DFT results

[r²SCAN+rVV10 with HSE06 band edges] MgZnSe2 (R3m), interstitial H, in the growth that favours it most: formation energy ΔEf with the Fermi level at the center of the bandgap = 1.78 eV
[r²SCAN with HSE06 band edges] SrCaO₂ (I4₁/amd, tetragonal), strontium-on-calcium antisite (SrCa), Δμ at the growth limit of lowest defect ΔHf: formation energy ΔEf with the Fermi level at the center of the bandgap = -0.01 eV
[r²SCAN with HSE06 band edges] AgZnGaS₃ (Cm, monoclinic), silver-on-zinc antisite (AgZn), Δμ at the growth limit of lowest defect ΔHf: formation energy ΔEf with the Fermi level at the center of the bandgap = 0.05 eV
[r²SCAN with HSE06 band edges] Gd2S3-type yttrium oxide, yttrium vacancy (VY), Wyckoff 4c, x = 0.18, y = 0.25, z = 0.2, in the chemical potential limit that most favors the defect (remark: further charges may be stable): formation energy ΔEf with the Fermi level at the center of the bandgap = 0.96 eV
[r²SCAN with HSE06 band edges] YMoB₄ (Pbam, orthorhombic), silicon on the boron site (SiB), lattice site 4h, frac. coords 0.21 0.81 0.5, in the growth limit where the defect forms most readily: formation energy ΔEf with the Fermi level at the center of the bandgap = 0.86 eV
[r²SCAN with HSE06 band edges] YInF6 (Fm-3m), F vacancy, in the growth that favours it most: formation energy ΔEf with the Fermi level at the center of the bandgap = 0.26 eV
[r²SCAN+rVV10 with HSE06 band edges] In2TeSe2 (I41md), interstitial Se, in the growth that favours it most (remark: further charges may be stable): formation energy ΔEf with the Fermi level at the center of the bandgap = 0.66 eV
[r²SCAN+rVV10 with HSE06 band edges] indium phosphide, germanium on the indium site (GeIn), Δμ at the growth limit of lowest defect ΔHf: formation energy ΔEf with the Fermi level at the center of the bandgap = 0.16 eV
[r²SCAN with HSE06 band edges] AgZnAsO₄ (I4̄, tetragonal), hydrogen interstitial defect (Hᵢ), μi fixed by the host's decomposition phases (remark: further charges may be stable): formation energy ΔEf with the Fermi level at the center of the bandgap = 0.71 eV
[r²SCAN with HSE06 band edges] Ca₃Al₂P₄ (C2/c, monoclinic), aluminum-on-calcium antisite (AlCa), Wyckoff site 4e at 0, 0.1, 0.25, growth conditions giving the lowest defect formation energy: formation energy ΔEf with the Fermi level at the center of the bandgap = 1.47 eV
[r²SCAN with HSE06 band edges] GaAl₂N₃ (Cc, monoclinic), magnesium on the aluminum site (MgAl), 4a site, fractional coordinates 0, 0.25, 0.5, growth limit where the defect forms most readily (remark: further charges may be stable): formation energy ΔEf with the Fermi level at the center of the bandgap = 0.98 eV
[r²SCAN+rVV10 with HSE06 band edges] InSbS (C2/m), S vacancy, in the growth that favours it most: formation energy ΔEf with the Fermi level at the center of the bandgap = 1.55 eV